DFT results

Crystal	Symmetry	System	Functional	Remark	Result
wurtzite-kesterite Ag2ZnSiS4	-	+1.5% uniaxial strain parallel to [010]	r²SCAN	-	hole mass (harmonic mean over directions) 0.908 m_e; energy relative to the unstrained cell 0.765 meV/atom; uniaxial stress, positive in tension 0.833 GPa
monoclinic K2BiSbO4	C2	-	LDA	-	hole mass (harmonic mean over directions) 1.558 m_e
AgAlP2SeS5	P1	-	rev-vdW-DF2	doubtful	hole mass (harmonic mean over directions) 0.965 m_e
orthorhombic BaCaHf2O6 (barium calcium hafnium oxide)	Amm2	-	r²SCAN	doubtful	hole mass (harmonic mean over directions) 1.679 m_e
orthorhombic C2H6S2	P212121	-	r2SCAN+rVV10	-	hole mass (harmonic mean over directions) 3.562 m_e
trigonal Ga2Al2PAs3	P3m1	+2% [0001] uniaxial strain, lateral dimensions fixed	PBEsol	-	hole mass (harmonic mean over directions) 0.171 m_e; energy relative to the unstrained cell 4.194 meV/atom; uniaxial stress, positive in tension 2.993 GPa
rhombohedral CaIn2PbCl6 (calcium indium lead chloride)	R3	-	AM05	-	hole mass (harmonic mean over directions) 2.992 m_e
cubic HfSi3C4	P-43m	Imm2-ordered, unlike-pair fraction 50%	LDA	-	hole mass (harmonic mean over directions) 0.778 m_e; shear modulus (Hill average) 92.86 GPa; Young's modulus (Hill average) 242.1 GPa; highest zone-centre vibration of the computed cell 855.6 cm⁻¹; energy relative to the Amm2 order 1.030 meV/atom; Poisson's ratio (Hill average) 0.303
monoclinic HgZn3SSe3	Cm	-	MS1	-	hole mass (harmonic mean over directions) 0.243 m_e
orthorhombic Ga2AlB2N5	Imm2	sheared by +1.8% between the [010] and [001] axes	r²SCAN	doubtful	hole mass (harmonic mean over directions) 0.795 m_e
monoclinic YCuSe2 (yttrium copper selenide)	C2/m	-	SCAN	-	hole mass (harmonic mean over directions) 0.482 m_e
tetragonal Ca2CrO3I	P4/nmm	lattice parameters set to Ca2CrO3Br values	HSE06+D3(BJ)	doubtful	hole mass (harmonic mean over directions) 3.008 m_e
triclinic C9H7N5	P-1	under an applied pressure of 1.5 GPa	r2SCAN+D3(BJ)-ATM	doubtful	hole mass (harmonic mean over directions) 3.326 m_e
triclinic NaAgI6 (sodium silver iodide)	P-1	(001)-plane biaxial strain: +1.5%, cell clamped out of plane	GLLB-SC	doubtful	hole mass (harmonic mean over directions) 1.014 m_e
cubic perovskite KNbO3	-	under an applied pressure of 12 GPa	PBEsol	doubtful	hole mass (harmonic mean over directions) 1.379 m_e
orthorhombic Cd3Be2Se5 (cadmium beryllium selenide)	Imm2	-	LDA	-	hole mass (harmonic mean over directions) 0.618 m_e
BaAl2Hf2O8	P-3	-	LAK	-	hole mass (harmonic mean over directions) 4.896 m_e
triclinic ZnIn3AsTe4	P1	P1-ordered, unlike-pair fraction 44%	PBEsol	-	hole mass (harmonic mean over directions) 0.135 m_e; energy relative to the P1 order with 50% unlike pairs 4.146 meV/atom
orthorhombic Cu2ZnSiS4	Ama2	-	r²SCAN	-	hole mass (harmonic mean over directions) 0.603 m_e
ZrPt2S2Se4	Cm	-	rev-vdW-DF2	doubtful	hole mass (harmonic mean over directions) 0.626 m_e
trigonal ordered In0.5Ga0.5Se	P3m1	-	PBEsol+D3(BJ)	-	hole mass (harmonic mean over directions) 0.178 m_e
rhombohedral IrInF6 (iridium indium fluoride)	R-3m	-	optPBE-vdW	doubtful: it relaxed to a cell whose proportions differ from the given one's by over 8%	hole mass (harmonic mean over directions) 8.604 m_e
In2CS	I-42d	-	LDA	-	hole mass (harmonic mean over directions) 0.193 m_e
rhombohedral Ca2ScBiO6 (calcium scandium bismuth oxide)	R-3	-	TPSS	-	hole mass (harmonic mean over directions) 1.451 m_e
tetragonal TaF5 (tantalum fluoride)	P4/n	-	optB88-vdW	doubtful	hole mass (harmonic mean over directions) 8.359 m_e
hexagonal Ba4Ta2O9 (barium tantalum oxide)	P63/m	under an applied pressure of 4 GPa	r²SCAN	doubtful	hole mass (harmonic mean over directions) 2.552 m_e
trigonal SnGeIn2O5	P3m1	-	rev-vdW-DF2	doubtful: the gap is so narrow that the bands may be inverted	hole mass (harmonic mean over directions) 1.077 m_e
orthorhombic Sb3NbO7	C2221	-	mBEEF	-	hole mass (harmonic mean over directions) 0.946 m_e
monoclinic LuBiH2O2S2	Pm	-	LAK	doubtful	hole mass (harmonic mean over directions) 0.457 m_e
trigonal InAl3SbAs3	P3m1	-	TASK	-	hole mass (harmonic mean over directions) 0.291 m_e
triclinic C4Cl4S3	P-1	under an applied pressure of 1.5 GPa	rVV10	-	hole mass (harmonic mean over directions) 3.214 m_e
orthorhombic Zn2PN3	Cmc21	+2.4% [100] uniaxial strain, lateral dimensions fixed	HSE06	doubtful	hole mass (harmonic mean over directions) 0.832 m_e